DFT results

ωB97M-V//ωB97X-D3(BJ) predicts that gaseous AlMe2(iPr) (name: isopropyldimethylaluminium) has a change in the cation's energy on relaxing from the neutral's geometry of -0.91 eV.